First-principles data

AlMe2Cl adsorbed on α-quartz SiO2(0001) with 9.7 F per nm², coverage 0.70 per nm², intact / CCSD(T)-corrected RPA+rSE//r²SCAN+rVV10 (remark: not checked against measurements; counts from the monomer, though the vapour can be largely dimers; at best metastable, as a reacted form is lower in r2SCAN+rVV10) / adsorption energy, negative when adsorption is favourable: -0.47 eV
θ-Al2O3 in C2/m, N on O's site, in its lowest form at each charge / HSE06 (remark: the supercell may bias an open shell's anisotropy; not checked against measurements) / Fermi level above E_V at which the stable charge state changes between +1 and 0, for a hydrostatic volume change of -1.5%: 1.294 eV / Fermi level above E_V at which the stable charge state changes between +1 and 0, for a hydrostatic volume change of +1.5%: 1.342 eV / Fermi level above E_V at which the stable charge state changes between +1 and 0, with -2% biaxial strain in the (001) plane: 1.001 eV / Fermi level above E_V at which the stable charge state changes between +1 and 0, with +2% biaxial strain in the (001) plane: 1.591 eV / defect level E(+1/0) − E_v, uniaxially stressed along [100] to -1% strain: 1.211 eV / defect level E(+1/0) − E_v, uniaxially stressed along [100] to +1% strain: 1.422 eV
a-InGaZnO (In:Ga:Zn = 4:1:1), In atom (bonded to 4 O and 1 H; to 5 O without the defect; 2.03 Å from the defect) at an O vacancy holding one H (charge +1; as H on metal; the missing O was bonded to 4 In; nearest metals In at 2.0 Å, In at 2.1 Å, In at 2.2 Å, In at 2.8 Å and In at 3.7 Å) / r²SCAN (remark: not checked against measurements; a learned potential made the glass; without the cell's charged background, about 0.2 eV higher per unit of positive charge; with the core hole its sign may differ) / initial-state In 1s core-level binding energy shift relative to the In average in the defect-free film: 0.43 eV / In 1s binding energy shift in the initial-state approximation, relative to the same atom without the defect: 0.47 eV
Ge(111) whose top-layer Ge atoms each carry one H, 1.25 nm² cell / r²SCAN+rVV10 / energy of the slab's highest occupied electronic state, with the vacuum level at zero: -4.54 eV / absolute conduction band edge energy of the slab (vacuum scale): -3.73 eV
baddeleyite-type HfO2, Ta_Hf, in its lowest form at each charge / r²SCAN (remark: not checked against measurements) / P_min (q = +1, E_F at VBM), lowest principal value of the elastic dipole tensor P_ij (P > 0 for expansion): -7.8 eV / middle eigenvalue of the elastic dipole tensor, charge state +1, E_F at the valence band maximum (positive for lattice expansion): -3.9 eV / largest principal value of the elastic dipole tensor in charge state +1 with the Fermi level at the VBM (positive for lattice expansion): -2.7 eV
SiI on Mo(110) / r²SCAN+rVV10//rev-vdW-DF2 (remark: the same calculation in rev-vdW-DF2 missed its lab check) / formation energy w.r.t. SiH4(g) + HI(g) + H2(g): -2.68 eV
amorphous In-Ga-Zn oxide (In:Ga:Zn = 10:1:1), O atom (bonded to 3 In and 1 Ga; 2.68 Å from the defect) at interstitial H (charge +1; as a hydroxyl; nearest metals In at 2.5 Å, In at 2.6 Å, In at 2.7 Å, In at 2.9 Å and In at 3.1 Å) / r²SCAN (remark: not checked against measurements; a learned potential made the glass; includes a lasting rearrangement of the glass; without the cell's charged background, about 0.2 eV higher per unit of positive charge; with the core hole its sign may differ) / initial-state O 1s core-level binding energy shift relative to the O average in the defect-free film: -0.08 eV / O 1s binding energy shift in the initial-state approximation, relative to the same atom without the defect: 0.03 eV
near-interface Si vacancy in a pseudomorphic Si0.75Ge0.25/Si(001) heterostructure, 4.8 Å into the Si0.75Ge0.25 from interface 1, at a site bonded to 4 Si / HISS (remark: one site in one model; one charge is only metastable; the defect moves or rebonds away from this site; includes a wider rearrangement of the stack; the same calculation in HSE06 missed its lab check) / thermodynamic charge-state transition energy (+2/0) from the valence band top of Si0.75Ge0.25: -0.03 eV
adsorption layer of CH3 on the (210) facet of TiSi (silicon termination, cell edges b < c < a), 0.97 nm² cell / rev-vdW-DF2 (remark: not checked against measurements) / average adsorption energy per adsorbate at a coverage of 1.0 nm⁻² (negative if bound): -2.07 eV
amorphous Si3N4 with surface densities of 4.3 NH2 and 4.3 NH per nm², reaction [C6H5S]* + MoCl5 → Cl* + [C6H5S]MoCl4 at a full inhibitor layer of benzenethiol (bound by PhSH + NH2* → C6H5S* + NH3; 3.4 per nm²), 1.16 nm² cell, gas at 10 Pa / transition-state theory on r²SCAN+rVV10 (remark: not checked against measurements; from a constrained structure, not a true saddle; its edge-sharing tetrahedra may be unusually reactive; one patch of a glass that a learned potential made; the slab has a lower form; with estimated vibrations) / activation energy of the reaction from the adsorbed state, from the local Arrhenius slope at 400 °C: 1.34 eV / lg(A/s⁻¹) for the forward reaction of the adsorbed reactant, T = 400 °C: 10.7 / log k (base 10, k in s⁻¹) for the surface reaction from the adsorbed state at 400 °C: 0.6 / lg(k_rev/s⁻¹), T = 400 °C: -1.7 / log10 of the reactive sticking coefficient at 400 °C: -12.6
a-InGaZnO4 (low density, 5.53 g/cc), O atom (bonded to 1 In, 1 Ga and 1 Zn at 1.85 to 2.06 Å), defect-free, quenched sample 4 / r²SCAN (remark: such values missed their lab check; a learned potential made the glass) / ¹⁷O quadrupole coupling constant (C_Q): 4.86 MHz / asymmetry η_Q of the quadrupole coupling tensor: 0.48
isolated S⁰–Pb⁰ atom pair, lowest electronic state found, relative to the separate atoms / scalar-relativistic MP2 (remark: not checked against measurements) / two-body interaction energy at 0.4 Å separation: 3640.7 eV / two-body interaction energy at 0.45 Å separation: 2595.5 eV / two-body interaction energy at 0.5 Å separation: 1895.0 eV / two-body interaction energy at 0.6 Å separation: 1079.4 eV / two-body interaction energy at 0.7 Å separation: 645.9 eV / two-body interaction energy at 0.8 Å separation: 391.7 eV